DFT results

With r2SCAN, we obtain for Al$_7$N$_4$Sb$_3$ (R3m, rhombohedral) a density of 4.295 g/cm³, a mean distance to the nearest neighbour of 2.144 Å, a lattice constant a of 3.088 Å, a lattice constant c of 85.72 Å and a mean distance from the N site to its 4 nearest neighbours of 1.891 Å. With HISS, we obtain for ordered Ta$_{0.5}$Nb$_{1.5}$Ni (Amm2, orthorhombic) (ε$_{biax}$ = -2.4% in the (100) plane) a volume of 15 Å³/atom. With r2SCAN+rVV10, we obtain for Fe$_4$GaZn (P$\bar{1}$, triclinic) a net magnetic moment of 1.6 μB/atom. With SOGGA, we obtain for Sr2AuP (Fm-3m) (remark: without LO-TO splitting) a highest zone-center phonon frequency of 160 cm-1. Calculations on CsNO3 (R3m) with PBEsol yield a bulk modulus of 12 GPa. As measured, CsNO3 (P31) has a bulk modulus of 19.2 GPa. With AM05, we obtain for Sc$_3$GaO (Pmmm, orthorhombic) a density of states within about 0.2 eV of the Fermi level of 0.546 states/eV per atom and an energy relative to the Pm-3m structure of 99.25 meV/atom. With HSEsol, we obtain for CdSnS$_2$ (P4/mmm, tetragonal) a volume of 21 Å³/atom. With r2SCAN, we obtain for YZn$_2$ (Imma, orthorhombic) a transverse speed of sound in a polycrystal of 2.745 km/s and an elastic Debye temperature of 335.4 K. Calculations on Mg$_2$Ge$_2$PBiAs$_2$ (C2, monoclinic) with vdW-DF-cx yield an energy of mixing from Mg2Ge2PAs3 and Mg2Ge2PBi3 in the C2 structure of 9.975 meV/atom. Calculations on Sr$_6$SnSiNF (F$\bar{4}$3m, cubic) with LDA yield a volume of 26 Å³/atom. With MACE-MPA-0 (machine-learned potential), we obtain for YbPdAg$_4$ (F$\bar{4}$3m, cubic) (with the lattice vectors of YbPdCu$_4$) a lowest optical phonon at the zone centre (negative if imaginary) of -75.78 cm⁻¹. Calculations on paramontroseite VO2 (Pnma) (+2% biaxial strain in the (001) plane, other dimensions held) with PBEsol+DMFT yield a largest lasting moment of a d shell in the paramagnet of 0.755 μB, a largest instantaneous moment of a d shell of 1.583 μB and a mass enhancement of the quasiparticles of 2.258.